Calculated properties

perovskite SrTiO3/CaZrO3 (110) superlattice, 1 and 1 cation planes in turn, stress-free
functional: LDA
remark: not checked against measurements
energy relative to 0.5 perovskite SrTiO3 + 0.5 perovskite CaZrO3: 118.9 meV per formula unit